Calculated properties

formula & space group & functional & result & measured \\
\hline
Cr₂AuSbO₄ & C2/m & r2SCAN+U+rVV10 & net spin moment 0.00 μ_B/atom & - \\
MgZr2SnO6 & P63/mcm & r2SCAN+rVV10 & theoretical density 4.71 g/cm³; energy relative to competing phases 314 meV atom⁻¹; cohesive energy 6.30 eV per atom & - \\
alpha-Co & P6₃/mmc & r2SCAN & net spin moment 1.75 μ_B/atom & saturation moment per atom 1.72 μB (from saturation magnetisation) \\
NiCuYS₄ & Pm & r2SCAN+rVV10 & ΔEf -1.05 eV per atom & - \\
Be₃LuN₃ & R3̄ & a learned potential, on a structure that the potential relaxed and DFT didn't & volume of the MLFF-optimized structure without DFT optimization 8.94 Å^3/atom; formation energy from a machine-learning potential on its own relaxed structure without DFT relaxation -1.292 eV per atom; energy relative to competing phases from a machine-learning potential, on a geometry optimized with the potential but not with DFT 169 meV atom⁻¹ & - \\
Bi₂CdAu₂Cs₂ & Ibam & HSE06 & computed VBM–CBM gap 1.45 eV & - \\
Mn₂SiO₆ & P4₂/mnm & HSE06 & computed VBM–CBM gap 2.18 eV & - \\
MnCaGeO₅ & C2/c & r2SCAN & E(lowest non-altermagnetic order) − E(lowest altermagnetic order) -4.0 meV per magnetic atom & - \\